According to DFT (LDA), Bi substituting for Al (site 1 of 2) in D022 VAl3 [I4/mmm] (1 in 27) (remark: doubtful: the average over energy may be far from the value at the Fermi level itself, and can even change the other way) has a density of states within about 0.4 eV of the Fermi energy of 0.479 states/eV per atom. At the DFT-r2SCAN level, a neutral titanium vacancy defect (v_Ti) in CuTiZrS4 [Imma, no. 74] (28-atom host supercell) (remark: doubtful: the average over energy may be far from the value at the Fermi level itself, and can even change the other way) shows a density of states within about 0.4 eV of the Fermi energy of 0.191 states/eV per atom. At the vdW-DF2 level, a neutral sulfur-on-selenium antisite (S_Se) (site 5 of 5) in Hf2TaSSe5 [P3m1, no. 156] (36-atom host supercell) shows a density of states within about 0.4 eV of the Fermi energy of 0.283 states/eV per atom. According to DFT (LDA), 3R-TaSe2 has a density of states within about 0.4 eV of the Fermi energy of 0.666 states/eV per atom.